Simulation summary

1. MnFeAl (P4/nmm): HSE density of states within about 0.4 eV of the Fermi level 0.425 states/eV per atom, spin polarisation near the Fermi level -42.09 %, largest spin moment on one atom 3.897 μB